Computed values

Measurements on CaMo6S8 (R-3) find a superconducting temperature of 8 K (Chevrel phase). At the isotropic Eliashberg theory in PBEsol level, Chevrel phase CaMo6S8 shows a superconducting transition temperature from isotropic Eliashberg theory of 10.4 K.